First-principles data

Q: What does rev-vdW-DF2 give for NH2 adsorbed on Mo(110) precovered with 5.3 Cl per nm² (1.12 nm² cell)?
A: The minimum adsorbate–surface N–Mo distance is 2.15 Å and the nitrogen–hydrogen bond length in the adsorbate is 1.02 Å.